Calculated properties

formula  space group  theory  remark  result
Rb3GaF6  P-1, No. 2  r²SCAN  -  shear modulus G 7.6 GPa; Young modulus 21.4 GPa; Poisson's coefficient ν 0.41; theoretical density 4.04 g/cc; hydrostatic bulk modulus 38.1 GPa; universal elastic anisotropy (AU) 7.9
Ca2PuHfN4  P2/m, No. 10  r²SCAN  -  Pu magnetic moment 3.64 Bohr magnetons
Rb3Pr2PmO6  C2/m, No. 12  r²SCAN shifted to the HSE06 gap  4f levels left out  E_onset (direct absorption, α = 1/μm) 4.88 eV; calculated E_onset − Eg 0.06 eV; E_onset (direct absorption, α = 10/μm) 5.28 eV; coefficient of direct absorption for 589 nm light 0.00 per μm; maximum theoretical PV efficiency for a 0.5-micrometer-thick absorber (direct absorption only) 0.0 %
Sr3Cr2O6  I4/mmm, No. 139  r²SCAN+U  -  logarithmic volume derivative of the magnetic moment 0.11; hydrostatic bulk modulus 125 GPa
PdBr2  C2/c  r²SCAN+rVV10  -  second-order elastic constant C44 4.7 GPa; second-order elastic constant C55 11.4 GPa; second-order elastic constant C66 2.9 GPa; second-order elastic constant C15 0.2 GPa; second-order elastic constant C25 -3.1 GPa; second-order elastic constant C35 3.3 GPa
BiCdO3  R3, No. 146  r²SCAN  -  2p orbital population per O atom (occupied states) 5.1; band center ε_2p − E_VBM of occupied O states -2.76 eV
Pd6ZnAl  Cmmm, No. 65  r²SCAN  -  imaginary part of the interband dielectric function at 3 eV 9.7; imaginary part of the interband dielectric function at 5 eV 6.9
PtGa2Al8  C2/m, No. 12  r²SCAN  -  3p orbital population per Al atom (occupied states) 2.0; band center ε_3p − EF of occupied Al states -4.32 eV